With ωB97M-V//ωB97X-D3(BJ), we obtain for the gas-phase dissociation RuCpH(CO)⁻ → RuCp(CO)⁻ + H (remark: not checked against measurements) an E_diss at 0 K of 3.29 eV.
Calculations on the gas-phase dissociation BMe2(OtBu)⁺ → BMe2⁺ + OtBu with ωB97M-V//ωB97X-D3(BJ) (remark: not checked against measurements) yield an E_diss at 0 K of 2.54 eV.
Calculations on bond cleavage in isolated C2H5⁻ giving CH3 + CH2⁻ (parent molecule: ethyl radical) with ωB97M-V//ωB97X-D3(BJ) (remark: not checked against measurements; more diffuse functions might bind the anion more; the ion is at best metastable) yield an E_diss at 0 K of 3.38 eV.
With ωB97M-V//ωB97X-D3(BJ), we obtain for the gas-phase dissociation AuMe(CO)⁻ → AuMe⁻ + CO (remark: not checked against measurements) an E_diss at 0 K of 0.98 eV.
Calculations on the gas-phase reaction MoF4(OH)⁻ → MoF3(OH) + F⁻ with ωB97M-V//ωB97X-D3(BJ) (remark: not checked against measurements) yield an E_diss at 0 K of 3.91 eV.
Calculations on the gas-phase dissociation MoCpH(CO)⁺ → MoCpH + CO⁺ with ωB97M-V//ωB97X-D3(BJ) (remark: not checked against measurements; a ground state's spin is unsure) yield an E_diss at 0 K of 9.23 eV.
Calculations on the gas-phase dissociation MoF4⁻ → MoF3⁻ + F with ωB97M-V//ωB97X-D3(BJ) (remark: not checked against measurements; a ground state's spin is unsure) yield an E_diss at 0 K of 5.74 eV.
With ωB97M-V//ωB97X-D3(BJ), we obtain for the gas-phase dissociation GeH3(OMe)⁺ → GeH2(OMe) + H⁺ (remark: not checked against measurements) an E_diss at 0 K of 7.41 eV.
With ωB97M-V//ωB97X-D3(BJ), we obtain for the gas-phase dissociation Ti(OMe)4(OH2)⁺ → Ti(OMe)3(OH2) + OCH3⁺ (rearranged) (remark: not checked against measurements) an E_diss at 0 K of 2.55 eV.
Calculations on the gas-phase dissociation Hf(NEt2)2⁺ (rearranged) → Hf(NEt2)⁺ + NEt2 with ωB97M-V//ωB97X-D3(BJ) (remark: not checked against measurements) yield an E_diss at 0 K of 4.27 eV.
Calculations on the gas-phase reaction MoClBr⁻ → MoCl + Br⁻ with ωB97M-V//ωB97X-D3(BJ) (remark: not checked against measurements) yield an E_diss at 0 K of 2.50 eV.
Calculations on the gas-phase dissociation MoO2EtCl⁻ → MoO2Cl⁻ + C2H5 with ωB97M-V//ωB97X-D3(BJ) (remark: not checked against measurements; a ground state's spin is unsure) yield an E_diss at 0 K of 2.49 eV.
With ωB97M-V//ωB97X-D3(BJ), we obtain for Ru(CO)2(NH3)⁻(g) → Ru(CO)(NH3)⁻(g) + CO(g) (remark: not checked against measurements) an E_diss at 0 K of 1.59 eV.
With ωB97M-V//ωB97X-D3(BJ), we obtain for the gas-phase dissociation AlH(SMe)⁻ → Al(SMe)⁻ + H (remark: not checked against measurements) an E_diss at 0 K of 3.03 eV.
With ωB97M-V//ωB97X-D3(BJ), we obtain for gas-phase fragmentation of the HfH3Cl⁻ anion to HfH3⁻ and atomic chlorine (remark: not checked against measurements; a ground state's spin is unsure) an E_diss at 0 K of 5.87 eV.
Calculations on CFBrI2⁺(g) dissociating from its rearranged geometry to CFBrI(g) and I⁺(g) with ωB97M-V//ωB97X-D3(BJ) (remark: not checked against measurements) yield an E_diss at 0 K of 2.80 eV.
With ωB97M-V//ωB97X-D3(BJ), we obtain for the gas-phase dissociation RuCpCl(CO)2⁻ → RuCl(CO)2 + Cp⁻ (remark: not checked against measurements) an E_diss at 0 K of 2.80 eV.
With ωB97M-V//ωB97X-D3(BJ), we obtain for the gas-phase dissociation GaH2Me⁻ → GaH2 + CH3⁻ (remark: not checked against measurements) an E_diss at 0 K of 3.21 eV.
With ωB97M-V//ωB97X-D3(BJ), we obtain for the reaction SnH3(NH2)⁺(g) → SnH2(NH2)⁺(g) + H(g) (remark: not checked against measurements) an E_diss at 0 K of 1.23 eV.
Calculations on gas-phase Fe-atom loss from the Fe(CO)⁺ cation to form CO⁺ with ωB97M-V//ωB97X-D3(BJ) (remark: not checked against measurements; unsure, as CCSD(T) disagrees) yield an E_diss at 0 K of 7.82 eV.
With ωB97M-V//ωB97X-D3(BJ), we obtain for the gas-phase dissociation SiHMe(OEt)2⁺ → SiH(OEt)2⁺ + CH3 (remark: not checked against measurements) an E_diss at 0 K of 0.76 eV.
Calculations on the gas-phase dissociation BH2(SMe)⁺ → BH(SMe) + H⁺ with ωB97M-V//ωB97X-D3(BJ) (remark: not checked against measurements) yield an E_diss at 0 K of 8.22 eV.
With ωB97M-V//ωB97X-D3(BJ), we obtain for the gas-phase dissociation GeF4(py)⁻ → GeF3(py) + F⁻ (py: pyridine) (remark: not checked against measurements) an E_diss at 0 K of 3.32 eV.
With ωB97M-V//ωB97X-D3(BJ), we obtain for the reaction SnCl2(CO)⁺(g) → SnCl(CO)⁺(g) + Cl(g) (remark: not checked against measurements) an E_diss at 0 K of 1.33 eV.
Calculations on the gas-phase dissociation Sn(SiH3)⁺ → Sn + SiH3⁺ with ωB97M-V//ωB97X-D3(BJ) (remark: not checked against measurements; an atom's spin-orbit lowering may be too small) yield an E_diss at 0 K of 3.05 eV.
With ωB97M-V//ωB97X-D3(BJ), we obtain for the gas-phase dissociation NHMe⁺ (rearranged) → CH3⁺ + NH (parent molecule: methylaminyl radical) (remark: not checked against measurements) an E_diss at 0 K of 7.15 eV.
With ωB97M-V//ωB97X-D3(BJ), we obtain for the gas-phase fragmentation of MnOF⁺ to O⁺ and neutral MnF (remark: not checked against measurements; unsure, as CCSD(T) disagrees; spin-contaminated) an E_diss at 0 K of 7.43 eV.
With ωB97M-V//ωB97X-D3(BJ), we obtain for the gas-phase dissociation SiCl2(NEtMe)⁻ → SiCl2⁻ + NEtMe (remark: not checked against measurements) an E_diss at 0 K of 3.41 eV.
With ωB97M-V//ωB97X-D3(BJ), we obtain for the gas-phase dissociation PtMe2⁻ → PtMe + CH3⁻ (remark: not checked against measurements; includes a large, rough spin-orbit shift) an E_diss at 0 K of 3.43 eV.
With ωB97M-V//ωB97X-D3(BJ), we obtain for the gas-phase dissociation NbH4⁺ (rearranged) → NbH3⁺ + H (remark: not checked against measurements) an E_diss at 0 K of 3.04 eV.
Calculations on the gas-phase dissociation GeMe3(CH2Ph)⁺ → GeMe2(CH2Ph)⁺ + CH3 with ωB97M-V//ωB97X-D3(BJ) (remark: not checked against measurements) yield an E_diss at 0 K of 1.61 eV.
With ωB97M-V//ωB97X-D3(BJ), we obtain for the gas-phase dissociation AcOtBu⁺ → OtBu⁺ (rearranged) + CH3CO (parent molecule: tert-butyl acetate) (remark: not checked against measurements) an E_diss at 0 K of 0.50 eV.